First-principles data

Mo$_4$SSe$_5$Te$_2$ in P3m1, biaxially strained by +1.6% in the (0001) plane; PBE+D3(BJ); out-of-plane strain ε$_⊥$ for the (0001) orientation: -0.652 %
KLaO$_6$Sn$_2$ in P4/mmm, +2% equibiaxial strain in (110), other strain components zero; r²SCAN+rVV10; calculated E$_g$ (direct): 2.390 eV
Ga$_2$O$_5$Zn$_2$ in P6$_3$/mmc; DFT (PBEsol); effective mass of electrons: 0.19 m_0
H$_2$KNaTe$_2$ in Pm, +3.6% strain along [010], no Poisson relaxation; WC; directional harmonic mean hole mass ⟨1/m$_h$*⟩⁻¹: 0.533 m_0; total energy per atom referenced to zero strain: 2.516 meV atom⁻¹; tension-positive uniaxial stress: 0.771 GPa
Rb2Co3S4 in Fmmm; SevenNet-0 (machine-learned potential); polycrystalline shear modulus in the Voigt-Reuss-Hill approximation: 9.77 GPa; Hill Young's modulus E$_H$: 25.55 GPa; ν$_H$: 0.307; polycrystalline longitudinal sound velocity: 2.913 km s⁻¹; polycrystalline transverse sound velocity: 1.536 km s⁻¹; θ$_D$ from the mean sound velocity: 184.7 K
CGe$_2$Si$_4$Sn in P3m1, P3m1 ordered phase, 27% dissimilar pairs; GFN1-xTB (tight binding); volume per atom: 20.4 Å³ per atom
Si$_5$Ta$_3$ in P4/mmm; DFT (r2SCAN); density ρ: 9.501 g/cm3; average nearest-neighbor distance: 2.721 Å; length of lattice vector a: 4.019 Å; c-axis lattice parameter: 7.393 Å; avg. NN distance at the Si site (12 neighbors): 2.765 Å
FeMnTe$_2$ in P$\bar{3}$m1; DFT (PBE); length of lattice vector a: 4.144 Å; c-axis lattice parameter: 5.321 Å; density ρ: 7.679 g/cm3; average nearest-neighbor distance: 2.666 Å; shortest Te–X distance (X in the first shell): 2.672 Å; maximum distance from Te to its first-shell neighbors: 2.809 Å
B$_2$CoFe$_2$Pd in Cm; DFT (PBEsol); E$_{form}$: -0.18 eV per atom
HfO$_8$V$_3$ in P2/m; DFT (PBEsol); magnetization M: 0.25 μB per atom
Co2Cu in I4/mmm; EAM (force field); volume per atom: 13.7 Å³ per atom
As$_3$CuMg$_4$ in P$\bar{6}$m2; DFT (PBEsol); volume per atom: 21.0 Å³ per atom
wurtzite MgTe in P6$_3$mc, +2% equibiaxial strain in (11$\bar{2}$0), other strain components zero; PET-MAD-S 1.6 (machine-learned potential); total energy per atom referenced to zero strain: 6.648 meV atom⁻¹; average in-plane stress (σ$_{xx}$ + σ$_{yy}$)/2 (tensile > 0): 1.513 GPa
cubic CsPbBr3 in Pm-3m, +5.4% shear strain between [110] and [001]; PBE+D3; wavenumber of the lowest-lying optical phonon at the Brillouin zone centre (negative if imaginary): 27.57 cm⁻¹
CdMg$_3$O$_4$ in P2/m, at the lattice parameters of Mg$_3$ZnO$_4$; SevenNet-0 (machine-learned potential); polycrystalline shear modulus in the Voigt-Reuss-Hill approximation: 83.07 GPa; Hill Young's modulus E$_H$: 219.0 GPa; ν$_H$: 0.318; polycrystalline longitudinal sound velocity: 7.674 km s⁻¹; polycrystalline transverse sound velocity: 3.961 km s⁻¹; θ$_D$ from the mean sound velocity: 617.5 K
O$_9$TlW$_3$ in P6mm, -3.6% equibiaxial strain in (10$\bar{1}$0), other strain components zero; PET-OMat-S (machine-learned potential) (remark: doubtful); total energy per atom referenced to zero strain: 57.88 meV atom⁻¹; average in-plane stress (σ$_{xx}$ + σ$_{yy}$)/2 (tensile > 0): -18.84 GPa